DFT results

We ran r²SCAN+rVV10 on Lu3HgSn6 (Cmmm) and found that its magnetic moment is 0.0 μ_B/atom.